Calculated properties

With r2SCAN meta-GGA, we obtain for a Ga atom (bonded to 5 O; 3.87 Å from the defect) at an O vacancy holding two H (charge +2; as one H on metal and a hydroxyl; the missing O was bonded to 3 Ga; nearest metals Ga at 1.6 Å, Ga at 2.6 Å, Ga at 3.0 Å, Ga at 3.3 Å and Ga at 3.3 Å) in gallium zinc oxide (amorphous, 5 Ga per 1 Zn) (remark: not checked against measurements; a learned potential made the glass; without the cell's charged background, about 0.2 eV higher per unit of positive charge; with the core hole its sign may differ) a Ga 1s binding energy shift in the initial-state approximation, relative to the Ga mean in the pristine film of 0.11 eV and a Ga 1s BE shift (initial state only, same atom, defective minus pristine) of 0.07 eV.

With r2SCAN meta-GGA, we obtain for a Ga atom (bonded to 4 O; 3.54 Å from the defect) at interstitial H (charge -1; as a hydroxyl; nearest metals Zn at 2.4 Å, Ga at 2.4 Å, Ga at 2.4 Å, Zn at 2.5 Å and Ga at 2.6 Å) in gallium zinc oxide (amorphous, 2 Ga per 1 Zn) (remark: not checked against measurements; a learned potential made the glass; metals trap two of the electrons; includes a lasting rearrangement of the glass; without the cell's charged background, about 0.2 eV higher per unit of positive charge; with the core hole its sign may differ) a Ga 1s binding energy shift in the initial-state approximation, relative to the Ga mean in the pristine film of 0.26 eV and a Ga 1s BE shift (initial state only, same atom, defective minus pristine) of 0.18 eV.

Calculations on a Ga atom (bonded to 4 O; 2.61 Å from the defect) at interstitial H (charge -1; as H on metal; nearest metals Ga at 1.5 Å, Ga at 2.6 Å, Ga at 2.6 Å, In at 2.9 Å and Zn at 3.2 Å) in amorphous mixed oxide of indium, gallium and zinc in the atomic proportions 1:4:1 with r2SCAN meta-GGA (remark: not checked against measurements; a learned potential made the glass; usually not the lowest form at this charge; includes a lasting rearrangement of the glass; without the cell's charged background, about 0.2 eV higher per unit of positive charge; with the core hole its sign may differ) yield a Ga 1s binding energy shift in the initial-state approximation, relative to the Ga mean in the pristine film of 0.08 eV and a Ga 1s BE shift (initial state only, same atom, defective minus pristine) of 0.11 eV.

With r2SCAN meta-GGA, we obtain for a Ga atom (bonded to 6 O; 3.33 Å from the defect) at interstitial H (charge +1; as a hydroxyl; nearest metals Ga at 2.4 Å, In at 2.6 Å, In at 2.6 Å, In at 2.7 Å and In at 2.9 Å) in indium gallium oxide (amorphous, 1 In per 1 Ga) (remark: not checked against measurements; a learned potential made the glass; without the cell's charged background, about 0.2 eV higher per unit of positive charge; with the core hole its sign may differ) a Ga 1s binding energy shift in the initial-state approximation, relative to the Ga mean in the pristine film of -0.30 eV and a Ga 1s BE shift (initial state only, same atom, defective minus pristine) of 0.16 eV.